First-principles data

| Compound | Case | Functional | Remark | Result |
|---|---|---|---|---|
| acetylacetone (enol) adsorbed on bare anatase TiO2(101) | associative (non-dissociative) adsorption at 0.86 nm⁻² | r2SCAN+rVV10 | - | adsorption energy (negative if bound) -1.31 eV |
| atomic S adsorbed on α-cristobalite SiO2(101) with 4.9 single silanols per nm² | coverage of 0.61 × 10¹⁴ cm⁻² | ωB97M-V//r2SCAN+rVV10 | the same calculation in r2SCAN+rVV10 missed its lab check; at best metastable, as a reacted form is lower in r2SCAN+rVV10; a bond of the surface opens | adsorption energy (negative if bound) -0.74 eV |
| NO adsorbate on a Mo/Si-terminated (110) slab of tetragonal MoSi2 | - | r2SCAN+rVV10//rev-vdW-DF2 | the same calculation in rev-vdW-DF2 missed its lab check; some starts fell apart, so it may be short-lived | adsorption energy (negative if bound) -3.27 eV; formation energy (against NH3(g), H2O(g) and H2(g)) 1.19 eV |
| SiH(NMe2)3 adsorbed on Ge(100)-(2×1), with one H on each dimer atom | associative (non-dissociative) adsorption at 0.78 nm⁻² | RPBE-D3//r2SCAN+rVV10 | not checked against measurements | adsorption energy (negative if bound) -0.55 eV |
| TaF5(ads) on bare α-phase Al2O3(0001) | associative (non-dissociative) adsorption at 0.73 nm⁻² | RPBE-D3//r2SCAN+rVV10 | not checked against measurements; counts from the monomer, though the vapour can be largely dimers | adsorption energy (negative if bound) -3.50 eV |
| N2 adsorbed on the W (110) facet | - | optB88-vdW//rev-vdW-DF2 | the same calculation in rev-vdW-DF2 missed its lab check | adsorption energy (negative if bound) -1.55 eV; formation energy (against NH3(g) and H2(g)) 0.00 eV |
| Cl adatom on clean Au(111) | coverage of 0.86 × 10¹⁴ cm⁻² | r2SCAN+rVV10 | this method missed its lab check; the real surface's reconstruction is left out | adsorption energy (negative if bound) -2.69 eV; adsorption energy (against half a free Cl2 molecule) -1.38 eV |
| SiF4 on (2×1) Si0.5Ge0.5(100) with the dimer dangling bonds saturated by chlorine, one Cl per dimer atom | associative (non-dissociative) adsorption at 0.82 nm⁻² | HSE06-D3//r2SCAN+rVV10 | not checked against measurements; one random arrangement of the alloy | adsorption energy (negative if bound) -0.19 eV |